First-principles data

Q: What does DFT (PBEsol) give for VMnAl2 [P4/mmm]?
A: The orbital moment of the most magnetic element is 0.024 μB, the Poisson's ratio (Hill average) is 0.292, the longitudinal speed of sound in a polycrystal is 6.820 km/s, the transverse speed of sound in a polycrystal is 3.696 km/s and the elastic Debye temperature is 517.5 K.

Task: estimate the r2SCAN meta-GGA result for NiFe₃O₆ [Cmmm, no. 65] (remark: not the ground state; doubtful).
Answer: volume 9.4 Å³/atom